DFT results

1. R-3m Sb(0001) on P42/nmc ZrO2(101): r2SCAN+rVV10 with HSE06 band edges (remark: this method failed a lab check: a barrier's change between two metals on one substrate) n-type barrier height 1.57 eV, p-type barrier height 4.12 eV